Compound  Symmetry  Method  Interband contribution to ε<sub>2</sub> at 0.5 eV  Interband contribution to ε<sub>2</sub> at 0.75 eV  Interband contribution to ε<sub>2</sub> at 1 eV  Interband contribution to ε<sub>2</sub> at 1.25 eV  Interband contribution to ε<sub>2</sub> at 1.5 eV  Interband contribution to ε<sub>2</sub> at 2 eV
SrPtAuIn  No. 160  r2SCAN  84  29  17  14  12  6.8